Computed values

Task: estimate the r²SCAN result for an O atom (bonded to 2 In and 2 Ga; 3.69 Å from the defect) at an O vacancy (charge 0; the missing O was bonded to 3 In and 1 Zn; nearest metals In at 1.7 Å, In at 2.1 Å, Zn at 2.3 Å, In at 2.4 Å and Zn at 3.3 Å) in amorphous In-Ga-Zn oxide (In:Ga:Zn = 4:1:1) (remark: such values missed their lab check; a learned potential made the glass; it may ionize in a larger cell).
Answer: ¹⁷O quadrupole coupling constant (C_Q) 3.73 MHz and electric field gradient asymmetry parameter 0.20

Task: estimate the HSE06 on r2SCAN geometries result for an O atom (bonded to 1 In and 2 Ga; 3.57 Å from the defect) at interstitial H (charge -1; as H on metal; nearest metals Ga at 1.7 Å, In at 2.0 Å, Ga at 2.7 Å, In at 3.3 Å and In at 3.3 Å) in a-InGaO (In:Ga = 1:1) (remark: such values missed their lab check; a learned potential made the glass; usually not the lowest form at this charge).
Answer: ¹⁷O quadrupole coupling constant (C_Q) 6.31 MHz

Q: What does LAK on r2SCAN geometries give for an O atom (bonded to 3 In; 3.81 Å from the defect) at an O vacancy (charge +2; the missing O was bonded to 3 In; nearest metals In at 2.2 Å, In at 2.4 Å, In at 2.6 Å, In at 3.2 Å and Zn at 3.3 Å) in amorphous In-Zn oxide (In:Zn = 2:1) (remark: such values missed their lab check; a learned potential made the glass)?
A: The ¹⁷O quadrupole coupling constant (C_Q) is 4.81 MHz.

Q: What does LAK on r2SCAN geometries give for an O atom (bonded to 4 In; 3.65 Å from the defect) at interstitial H (charge +1; as a hydroxyl; nearest metals Zn at 2.4 Å, In at 2.7 Å, In at 2.9 Å, Zn at 2.9 Å and In at 2.9 Å) in amorphous InGaZnO₄ (remark: such values missed their lab check; a learned potential made the glass; includes a lasting rearrangement of the glass; the sign means little, as η is near 1)?
A: The ¹⁷O quadrupole coupling constant (C_Q) is 2.30 MHz.

Task: estimate the r²SCAN result for an O atom (bonded to 1 In and 3 Zn; 3.27 Å from the defect) at an O vacancy (charge 0; the missing O was bonded to 1 In and 3 Zn; nearest metals Zn at 1.4 Å, Zn at 1.8 Å, Zn at 1.9 Å, In at 2.3 Å and Zn at 3.0 Å) in a-InZnO (In:Zn = 1:1) (remark: such values missed their lab check; a learned potential made the glass).
Answer: ¹⁷O quadrupole coupling constant (C_Q) -2.19 MHz and electric field gradient asymmetry parameter 0.86

Q: What does r2SCAN with semicore states give for an O atom (bonded to 3 In and 1 Ga at 1.87 to 2.64 Å) in amorphous In-Ga oxide (In:Ga = 2:1) (defect-free, quenched sample 2) (remark: such values missed their lab check; a learned potential made the glass)?
A: The ¹⁷O quadrupole coupling constant (C_Q) is 3.26 MHz.

Task: estimate the r²SCAN result for an O atom (bonded to 1 In, 1 Ga and 2 Zn at 1.86 to 2.24 Å) in non-crystalline In–Ga–Zn oxide with [In]:[Ga]:[Zn] = 2:1:1 (defect-free, melt-quenched sample 2) (remark: such values missed their lab check; a learned potential made the glass).
Answer: ¹⁷O quadrupole coupling constant (C_Q) -1.99 MHz and electric field gradient asymmetry parameter 0.27

Q: What does r²SCAN give for an O atom (bonded to 3 In and 1 Zn; 1.70 Å from the defect) at an O vacancy (charge +2; the missing O was bonded to 2 In and 2 Zn; nearest metals In at 2.2 Å, In at 2.3 Å, Zn at 2.4 Å, Zn at 2.8 Å and Zn at 3.0 Å) in amorphous In-Ga-Zn oxide (In:Ga:Zn = 3:1:1) (remark: such values missed their lab check; a learned potential made the glass)?
A: The ¹⁷O quadrupole coupling constant (C_Q) is 2.73 MHz and the electric field gradient asymmetry parameter is 0.32.

Q: What does r²SCAN give for an O atom (bonded to 2 In and 2 Zn; 2.56 Å from the defect) at an O vacancy (charge +2; the missing O was bonded to 1 In and 3 Zn; nearest metals Zn at 1.9 Å, In at 2.6 Å, Zn at 2.7 Å, Zn at 2.7 Å and Zn at 3.1 Å) in a-InZnO (In:Zn = 1:3) (remark: such values missed their lab check; a learned potential made the glass; the sign means little, as η is near 1)?
A: The ¹⁷O quadrupole coupling constant (C_Q) is -2.45 MHz and the electric field gradient asymmetry parameter is 0.99.

Task: estimate the HSE06 on r2SCAN geometries result for an O atom (bonded to 2 Ga and 2 Zn; 3.75 Å from the defect) at an O vacancy (charge +2; the missing O was bonded to 2 In, 1 Ga and 1 Zn; nearest metals Ga at 2.0 Å, In at 2.1 Å, In at 2.5 Å, Zn at 2.6 Å and Zn at 3.2 Å) in amorphous In-Ga-Zn oxide (In:Ga:Zn = 4:2:3) (remark: such values missed their lab check; a learned potential made the glass).
Answer: ¹⁷O quadrupole coupling constant (C_Q) -2.67 MHz

Q: What does LAK on r2SCAN geometries give for an O atom (bonded to 1 In, 1 Ga and 1 Zn; 3.26 Å from the defect) at an O vacancy (charge 0; the missing O was bonded to 1 In and 2 Ga; nearest metals Ga at 1.5 Å, Ga at 1.6 Å, In at 2.7 Å, Zn at 3.3 Å and In at 3.5 Å) in non-crystalline In–Ga–Zn oxide with [In]:[Ga]:[Zn] = 1:3:2 (remark: such values missed their lab check; a learned potential made the glass)?
A: The ¹⁷O quadrupole coupling constant (C_Q) is 4.54 MHz.

Task: estimate the HSE06 on r2SCAN geometries result for an O atom (bonded to 2 In, 1 Ga and 1 Zn; 2.84 Å from the defect) at an O vacancy holding two H (charge 0; as two H on metals; the missing O was bonded to 2 In, 1 Ga and 1 Zn; nearest metals Ga at 2.2 Å, Zn at 2.2 Å, In at 2.2 Å, In at 2.3 Å and In at 3.6 Å) in non-crystalline In–Ga–Zn oxide with [In]:[Ga]:[Zn] = 10:1:1 (remark: such values missed their lab check; a learned potential made the glass).
Answer: ¹⁷O quadrupole coupling constant (C_Q) 3.12 MHz